First-principles data

When the recoil ejection of CuN from the surface of initially clean Cu(111) with 4.6 N atoms added per nm² (outward normal recoil on the CuN moiety as a whole, bridging ligands shared with neighbours included, surface coordination 8 Cu-Cu/1 Cu-N/3 N-Cu, Cu 0.27 Å down from the highest atom, 0.66 nm² surface cell, 0 K, 8.228 eV, one trajectory, ejecta defined as the kicked atoms with ligands still bound, less any that have separated) is calculated with r²SCAN molecular dynamics, the kinetic energy associated with the fragment's normal velocity at 12.98 fs is 7.22 eV, the kinetic energy associated with the fragment's normal velocity at 25.29 fs is 5.33 eV, the kinetic energy associated with the fragment's normal velocity at 40.85 fs is 3.08 eV, the kinetic energy associated with the fragment's normal velocity at 61.94 fs is 1.74 eV, the kinetic energy associated with the fragment's normal velocity at 87.2 fs is 1.30 eV and the kinetic energy associated with the fragment's normal velocity at 118.08 fs is 0.80 eV. We ran r²SCAN molecular dynamics on the recoil ejection of ZrCl3 from the surface of (-111) surface of monoclinic ZrO2, originally clean, then Cl-substituted (O replaced by 2 Cl, 5.3 per nm²) (ZrCl3 given 2.031 eV along the outward surface normal as one unit, bound by 3 Zr-Cl bonds, Zr 1.59 Å beneath the top atom, 1.33 nm² cell, T = 0 K, one MD run, leaving fragment counted as the kicked atoms and any ligands that stayed on them, without those that detached) (remark: may be off, as the trajectory didn't conserve energy well) and found that its kinetic energy associated with the fragment's normal velocity at 38.04 fs is 1.40 eV, its kinetic energy associated with the fragment's normal velocity at 98.04 fs is 0.28 eV, its kinetic energy associated with the fragment's normal velocity at 257.04 fs is 0.11 eV and its kinetic energy associated with the fragment's normal velocity at 410.03 fs is 0.10 eV. When the recoil ejection of Hf from the surface of reconstructed bare monoclinic HfO2(001) with O then replaced by S at 0.9 per nm² (kick along the outward normal to the Hf atom, which has 5 Hf-O and 1 Hf-S bonds to the surface and lies 0.88 Å below the highest atom, 1.06 nm² cell at 0 K, one trajectory after a recoil of 15.38 eV, the departing fragment being the kicked atoms with any ligands that hung on them, less any that have broken away) is calculated with r²SCAN molecular dynamics (remark: may be off, as the trajectory didn't conserve energy well), the kinetic energy associated with the fragment's normal velocity at 131.11 fs is 1.55 eV, the kinetic energy associated with the fragment's normal velocity at 172.74 fs is 1.10 eV, the kinetic energy associated with the fragment's normal velocity at 219.7 fs is 0.92 eV and the kinetic energy associated with the fragment's normal velocity at 269.36 fs is 1.04 eV. When the recoil ejection of SiF from the surface of rearranged form of amorphous SiO2 with F (kick along the outward normal to the group SiF as a whole, which has 3 Si-O bonds to the surface and whose Si lies 1.22 Å below the highest atom, 1.45 nm² cell at 0 K, one trajectory after a recoil of 23.14 eV, the departing fragment being the kicked atoms with any ligands that hung on them, less any that have broken away) is calculated with r²SCAN molecular dynamics (remark: a learned potential made the glass), the kinetic energy associated with the fragment's normal velocity at 72.21 fs is 0.62 eV, the kinetic energy associated with the fragment's normal velocity at 102.9 fs is 0.47 eV and the kinetic energy associated with the fragment's normal velocity at 136.59 fs is 0.41 eV. We ran r²SCAN molecular dynamics on the recoil ejection of SiHCl2 from the surface of Si(110), with one H on each top Si atom, then modified (added HCl: 2.4 per nm²) (kick along the outward normal to the group SiHCl2 as a whole, which has 1 Si-Si bond to the surface and whose Si lies 1.19 Å below the highest atom, 1.25 nm² cell at 0 K, one trajectory after a recoil of 6.352 eV, the departing fragment being the kicked atoms with any ligands that hung on them, less any that have broken away) and found that its kinetic energy associated with the fragment's normal velocity at 145.99 fs is 1.15 eV and its kinetic energy associated with the fragment's normal velocity at 187.79 fs is 0.34 eV. We ran r²SCAN molecular dynamics on the recoil ejection of AlH from the surface of initially bare Al(111), then modified (added H: 14.5 per nm²) (kick along the outward normal to the group AlH as a whole, which has 3 Al-H bonds to the surface and whose Al lies 1.58 Å below the highest atom, 0.83 nm² cell at 0 K, one trajectory after a recoil of 4.146 eV, the departing fragment being the kicked atoms with any ligands that hung on them, less any that have broken away) and found that its kinetic energy associated with the fragment's normal velocity at 116.72 fs is 0.67 eV and its kinetic energy associated with the fragment's normal velocity at 141.55 fs is 0.44 eV.